DFT results

When a Rh(001) coating on Sr-terminated SrZrO₃(101) is calculated with r2SCAN+rVV10 (remark: this method failed a lab check: a work of adhesion's change between two substrates), the work of interfacial separation per unit area is 1.43 J/m^2, the W_adh (upper limit 2 × metal surface energy) is 1.43 J/m^2 and the equilibrium contact angle is 122 deg.

When Fe(110) on CoO-ended PtCoO2(01−11) (delafossite structure) is calculated with r2SCAN+rVV10, the work of interfacial separation per unit area is 3.14 J/m^2, the W_adh (upper limit 2 × metal surface energy) is 3.14 J/m^2, the equilibrium contact angle is 84 deg and the metal–substrate distance is 1.16 angstrom.

We ran r2SCAN+rVV10 on SiC(111)B [F4̄3m] on top of MoS₂(0001) [R3m] and found that its interface separation energy is 0.63 J/m^2, its smallest cross-interface atomic separation is 2.27 angstrom and its interfacial dipole is 0.27 eV.

We ran r2SCAN+rVV10 with HSE06 band edges on a film of Al₄C₃(0001) [R3̄m] on GeS(100) [Pnma] and found that its valence band discontinuity ΔE_v (positive if higher in the film) is 0.14 eV and its conduction band discontinuity ΔE_c (positive if higher in the film) is 0.59 eV.

When Be on Ga2AsP(110) is calculated with r2SCAN with HSE06 band edges (remark: this method failed a lab check: a barrier's change between two contacts on one III–V crystal; this method failed a lab check: a barrier's change between two nitrides or other such compounds on Si or Ge), the electron injection barrier is 1.01 eV and the hole injection barrier is 0.80 eV.

We ran r2SCAN with HSE06 band edges on amorphous Al₂O₃ covered by crystalline Mo₃Ta, with 4.5 O/nm² at the interface (remark: a learned potential made the glass; doubtful) and found that its hole injection barrier is 3.722 eV.

When TaN(100) [Fm3̄m] on top of WN(101̄0) [P6̄m2] is calculated with r2SCAN+rVV10, the interface separation energy is 3.00 J/m^2, the smallest cross-interface atomic separation is 2.05 angstrom and the Φ(film) − Φ(substrate) is -2.24 eV.

When a Sc₃CoC₄ contact on GaN(0001) is calculated with DFT (r2SCAN), the areal energy density of the interface is -0.41 J/m^2.

When the BaₓCa₁₋ₓTiO₃ (x = 0.5)/La₀.₅Y₀.₅Al₀.₂₅Sc₀.₇₅O₃ heterojunction, pseudomorphic on SrTiO₃(001) is calculated with a dielectric-dependent hybrid with spin–orbit coupling (remark: this method failed a lab check: barrier for electrons), the conduction band discontinuity ΔE_c (positive if higher in the second layer) is 2.874 eV.

We ran r2SCAN+rVV10 on Pd₂B(101) [Pnnm] on top of CuAlS₂(101) [I4̄2d] (remark: this method failed a lab check: work of separation) and found that its interface separation energy is 1.28 J/m^2.

We ran r2SCAN+rVV10 on Fm-3m Ag(111) on Cc Cu2GeS3(010) and found that its smallest cross-interface atomic separation is 2.51 angstrom and its interfacial dipole is -0.56 eV.

When a film of SrHfO₃(010) [Pnma] on Al₂O₃(100) [C2/m] is calculated with r2SCAN+rVV10 with HSE06 band edges, the valence band discontinuity ΔE_v (positive if higher in the film) is -0.04 eV and the conduction band discontinuity ΔE_c (positive if higher in the film) is -0.94 eV.